First-principles data

With rev-vdW-DF2, we obtain for RhCl(CO)2(ads) → RhCl(CO)(ads) + CO(ads) on Cl-covered Rh(111), initial Cl coverage 3.0 atoms nm⁻² (simulation cell of 1.01 nm² in the surface plane) (remark: this method puts whole depositions too far uphill) an energy change of the surface reaction, each species adsorbed on its own of -0.49 eV.
Calculations on the reaction [C4H7O]* + HfCp(NMe2)3 → NMe2* + [C4H7O]Hf(C5H5)(NMe2)2* (HfCp(NMe2)3 = (cyclopentadienyl)tris(dimethylamido)hafnium) at a full inhibitor layer of butanal (bound by butanal → C4H7O* + ½ H2; 3.8 per nm²), less one molecule per cell, on bare Ru(0001) (1.57 nm² cell) with optB88-vdW//r2SCAN+rVV10 (remark: not checked against measurements) yield an energy of the adsorbed products relative to the separated reactants of -1.45 eV.
Calculations on CHOH* → CH* + OH* on Al-terminated RuAl(100) with RPBE//rev-vdW-DF2 (remark: not checked against measurements) yield an energy change of the surface reaction, each species adsorbed on its own of -1.52 eV.
Calculations on the reaction Ni(dmap)* → Ni(CH3N(CH3)CH2C(CH3)O)* + H* on Ni(111) (dmap: 1-dimethylamino-2-propoxide) with rev-vdW-DF2 (remark: this method puts whole depositions too far uphill) yield an energy change of the surface reaction, each species adsorbed on its own of 0.11 eV.
With RPBE//rev-vdW-DF2, we obtain for the reaction cyclo[CH2CH2CH2CH2CHCH]* → cyclo[CH2CH2CH2CHCHCH]* + H* on Mo(321) (remark: not checked against measurements) an energy change of the surface reaction, each species adsorbed on its own of -0.71 eV.
Calculations on the reaction SiH3(g) + H* → SiH4(g) (abstraction by a radical) at a surface Ge atom on H-covered Ge(110) (1.36 nm² slab cell) with HSE06-D3(BJ)//r2SCAN+rVV10 with a ωB97M-V cluster correction (remark: not checked against measurements) yield a reaction energy ΔE, separated reactants → separated products of -0.95 eV, a reaction energy excluding product desorption (separated reactants to adsorbed products) of -1.14 eV and an energy of desorption of the gaseous product of 0.19 eV.
Calculations on the reaction Mo(MeCp)(CO)2(NO) → Mo(MeCp)(CO)(NO)* + CO (Mo(MeCp)(CO)2(NO) = dicarbonyl(methylcyclopentadienyl)(nitrosyl)molybdenum) at a full inhibitor layer of acetylacetone (enol) (bound by Hacac + NH2* → C5H7O2* + NH3; 3.4 per nm²), less one molecule per cell, on amorphous Si3N4 with 4.3 NH2 and 4.3 NH per nm² (1.16 nm² cell) with rev-vdW-DF2//r2SCAN+rVV10 (remark: not checked against measurements; its edge-sharing tetrahedra may be unusually reactive; one patch of a glass that a learned potential made; the slab has a lower form) yield an energy of the adsorbed products relative to the separated reactants of 1.30 eV and an overall reaction energy, separated reactants to separated products of 1.51 eV.
Calculations on the reaction acac* → CH3C(CH)O* + CH3CO* on Al/Co-terminated CoAl(110) (acac: acetylacetonate) with rev-vdW-DF2 (remark: not checked against measurements) yield an energy change of the surface reaction, each species adsorbed on its own of -0.08 eV.
Calculations on the reaction Si-C + HBr → Si-Br + H-C of one molecule with one Si-C bond in hydrogenated amorphous silicon carbon nitride (SiCN:H) with 39 at.% H (model composition Si36N22C28H54) (for one representative 1.87 Å Si–C bond, attacked Si coordinated by 1 N and 3 C, leaving C by 2 H and 2 Si, at 105°, 113° and 117° to the breaking bond) with PBE0-D3(BJ) on r2SCAN+rVV10 geometries (remark: the same calculation in r2SCAN+rVV10 missed its lab check on reaction energies; the glass is a bond-switching model) yield a ΔE_rxn (vs. free molecule + empty glass, negative = favourable) of 0.16 eV.
Calculations on the reaction CoCp(CO)2* → CoCp(CO)* + CO* on Co/Si-terminated CoSi(100) with rev-vdW-DF2 (remark: this method puts whole depositions too far uphill) yield an energy change of the surface reaction, each species adsorbed on its own of -1.27 eV.
Calculations on the reaction CHOH* → CH* + OH* on Ru/Si-terminated CsCl-type RuSi(110) with rev-vdW-DF2 (remark: not checked against measurements) yield an energy change of the surface reaction, each species adsorbed on its own of -0.50 eV.
Calculations on the reaction C2H6* → C2H5* + H* on Si-terminated C49-TiSi2(021) (axes a < c < b) with optB88-vdW//rev-vdW-DF2 (remark: not checked against measurements) yield an energy change of the surface reaction, each species adsorbed on its own of -0.45 eV.
Calculations on SiHI3* → SiI3* + H* on the Si-terminated tetragonal WSi2(112) surface with optB88-vdW//rev-vdW-DF2 (remark: not checked against measurements; a pose with a barely broken bond is lower) yield an energy change of the surface reaction, each species adsorbed on its own of -1.43 eV.
Calculations on the elementary step Rh(C2H4)Cl2* → RhCl2* + C2H4* on RhAl(110) with mixed Al/Rh termination with rev-vdW-DF2 (remark: this method puts whole depositions too far uphill) yield an energy change of the surface reaction, each species adsorbed on its own of -0.40 eV.
With RPBE//rev-vdW-DF2, we obtain for the reaction Ti(CH3CH(CH3)O)* + H* → Ti* + CH3CH(CH3)OH* on N/Ti-terminated TiN(100) (remark: this method puts whole depositions too far uphill) an energy change of the surface reaction, each species adsorbed on its own of 1.41 eV.
With rev-vdW-DF2, we obtain for CH3CHCH2(ads) → CH2CHCH2(ads) + H(ads) on Ir(211) at an O precoverage of 3.7 nm⁻² (simulation cell of 1.09 nm² in the surface plane) (remark: not checked against measurements) an energy change of the surface reaction, each species adsorbed on its own of -0.31 eV.
With r2SCAN+rVV10, we obtain for the etch step *Zn + *OH + HF(g) → *Zn-F + H2O(g) (HF turning OH into H2O; once the site has reacted with 1 HF) on clean w-ZnO(10-10) (periodic slab with a lateral area of 1.34 nm²) (remark: not checked against measurements) an overall reaction energy (isolated reactants to isolated products) of -0.17 eV.
With rev-vdW-DF2, we obtain for the reaction Ni(dmap)* → Ni(CH3N(CH3)CH2C(CH3)O)* + H* on Al/Ni-terminated NiAl(110) (dmap: 1-dimethylamino-2-propoxide) (remark: this method puts whole depositions too far uphill) an energy change of the surface reaction, each species adsorbed on its own of 0.75 eV.
With r2SCAN+rVV10, we obtain for the etch step (*Si)3SiBr + HF(g) → (*Si)2SiBrF + *SiH (HF breaking the Si-Si back bond) on Si(111), with one H on each top Si atom (1.15 nm² cell) (remark: not checked against measurements; other bonds change too) a reaction energy from separated reactants to product of -0.17 eV.
Calculations on the reaction HCl* → Cl* + H* on Si-terminated TiSi(210) (axes b < c < a) with RPBE//rev-vdW-DF2 (remark: not checked against measurements) yield an energy change of the surface reaction, each species adsorbed on its own of -1.12 eV.
Calculations on loss of one Cl atom from adsorbed SiH2Cl to the surface, forming SiH2* and Cl*, on Si-terminated TaSi2(10-12) with rev-vdW-DF2 (remark: not checked against measurements) yield an energy change of the surface reaction, each species adsorbed on its own of -0.43 eV.
With optB88-vdW//rev-vdW-DF2, we obtain for the reaction Ti(CH3CH(CH2)CH3)CpCl2* → Ti(CH3C(CH2)CH3)CpCl2* + H* on Al-terminated Al3Ti(110) (remark: this method puts whole depositions too far uphill) an energy change of the surface reaction, each species adsorbed on its own of 0.45 eV.
With rev-vdW-DF2, we obtain for the Mo(CO)* → Mo* + CO* step on silicon-terminated Mo3Si(110) (remark: this method puts whole depositions too far uphill) an energy change of the surface reaction, each species adsorbed on its own of 0.11 eV.
Calculations on the reaction Si-CH3 + HF → Si-F + CH4 of one molecule with one Si-CH3 bond in Si40C44H60 model of a-SiC:H at 42 at% H (attack on Si (linked to 1 H, 3 C) with C leaving (linked to 3 H, 1 Si, at 109°/111°/115° to the breaking bond), for one representative linkage of 1.88 Å) with r2SCAN on r2SCAN+rVV10 geometries (remark: the same calculation in r2SCAN+rVV10 missed its lab check on reaction energies; the glass is a bond-switching model) yield an E(reacted glass) + E(gas-phase by-product) − E(pristine glass) − E(gas-phase reactant) of -1.91 eV.
Calculations on N loss from TaNCl* to give TaCl* and N* on N-terminated ε-TaN(10-11) with optB88-vdW//rev-vdW-DF2 (remark: this method puts whole depositions too far uphill) yield an energy change of the surface reaction, each species adsorbed on its own of 0.89 eV.
Calculations on the reaction Cu(hfac)* + O* → Cu* + CF3C(O)2CHC(CF3)O* on Cu(111) (hfac: hexafluoroacetylacetonate) with RPBE//rev-vdW-DF2 (remark: this method puts whole depositions too far uphill) yield an energy change of the surface reaction, each species adsorbed on its own of 1.41 eV.
With rev-vdW-DF2, we obtain for the reaction iPr-amd* → CH3CH(CH3)NC(CH2)NCH(CH3)CH3* + H* on Ni/Si-terminated NiSi(111) (iPr-amd: N,N'-diisopropylacetamidinate) (remark: not checked against measurements) an energy change of the surface reaction, each species adsorbed on its own of 0.13 eV.
Calculations on the reaction Si-O + H2O → Si-OH + H-O of one molecule with one Si-O bond in amorphous phase of Hf2Si2O5N2 (avg. over 3 typical bond sites) with PBE0-D3(BJ) on r2SCAN+rVV10 geometries (remark: the same calculation in r2SCAN+rVV10 missed its lab check on reaction energies; a learned potential made the glass; the search is unsure in glasses with a metal; at some sites the attacked bond doesn't fully break) yield a ΔE_rxn (vs. free molecule + empty glass, negative = favourable) of 0.58 eV.
Calculations on the reaction O-H* + SiCl4 → O-SiCl3* + HCl (first ligand exchange) on OH-terminated anatase TiO2(001) with 4.7 terminal OH groups per nm² (1.28 nm² slab cell) with ωB97M-V//r2SCAN+rVV10 (remark: not checked against measurements) yield a reaction energy ΔE, separated reactants → separated products of -0.55 eV, a reaction energy excluding product desorption (separated reactants to adsorbed products) of -0.85 eV and an energy of desorption of the gaseous product of 0.30 eV.
Calculations on loss of one H atom from adsorbed SiH2CH3 to the surface, forming SiHCH3* and H*, on Si-terminated CoSi2(111) with optB88-vdW//rev-vdW-DF2 (remark: not checked against measurements) yield an energy change of the surface reaction, each species adsorbed on its own of -0.29 eV.
With r2SCAN+rVV10, we obtain for the reaction O-SiMe2(NMe2)* + O → O-SiMe(NMe2)(CH2)* + OH (hydrogen abstraction by a radical; following O-H* + SiMe2(NMe2)2 → O-SiMe2(NMe2)* + HNMe2; the grafted Si is bonded to one O of the surface) on α-cristobalite SiO2(101) with 4.9 single silanols per nm² (1.63 nm² cell) (remark: not checked against measurements) a reaction energy ΔE, separated reactants → separated products of 0.07 eV and an E_rxn at the most stable site found (separated products vs. separated reactants) of -0.19 eV.
Calculations on the reaction O-[C6H15Si]* + MoO2Cl2 → O-MoOCl2(O[C6H15Si])* at a full inhibitor layer of butyl(dimethylamino)dimethylsilane (bound by SiMe2(nBu)(NMe2) + H* → SiC6H15* + C2H7N; 2.7 per nm²), less one molecule per cell, on amorphous Al2O3 with 7.2×10¹⁴ OH/cm² (lateral cell area: 1.11 nm²) with ωB97M-V//r2SCAN+rVV10 (remark: not checked against measurements; one patch of a glass that a learned potential made; the reference layer relaxed to a lower form; the slab has a lower form) yield an energy of the adsorbed products relative to the separated reactants of -1.31 eV.